SnCdPbS3 (space group P3m1) | CAM-B3LYP (remark: doubtful: it relaxed to a cell whose proportions differ from the given one's by over 8%) | volume 26.8 A^3/atom
MgCd2AsClI2 (space group Pm) | PBEsol | m_e* 0.20 m_0
Ta2GaB (space group P63/mmc) | HSE06 | average DOS within approximately ±0.2 eV of the Fermi level 0.193 states/eV per atom
BaPt2Zn4 (space group I4/mmm) | PBEsol (remark: without LO-TO splitting) | highest optical phonon frequency at Γ 214 1/cm
WBaF6 (space group Fm-3m) | SevenNet-l3i5 (machine-learned potential) (remark: without LO-TO splitting) | highest optical phonon frequency at Γ 598 1/cm
Al4NbZr (space group F-43m), +1% biaxial strain parallel to (001) | r2SCAN | lowest optical phonon frequency at Γ (imaginary shown as negative) 149.6 1/cm
PdZn3N (space group Pm-3m) | SevenNet-l3i5 (machine-learned potential) | lowest optical phonon frequency at Γ (imaginary shown as negative) 60.28 1/cm
Ta3MoO6 (space group R3) | PBEsol | lowest optical phonon frequency at Γ (imaginary shown as negative) 87.50 1/cm